Computed values

Task: estimate the DFT-r2SCAN result for CuO₃Ta (R-3c) (element: O).
Answer: average O 1s screening shift 1.04 eV

Q: What does DFT-r2SCAN give for AgK₃O₈W₂ (C2/c) (element: O)?
A: The average O 1s screening shift is 1.70 eV.

Task: estimate the DFT-r2SCAN result for O₂₅Ra₁₀V₆ (P-6) (element: O).
Answer: average O 1s screening shift 1.42 eV

Q: What does DFT-r2SCAN give for Sr19V12O49 (P3) (element: O)?
A: The average O 1s screening shift is 1.55 eV.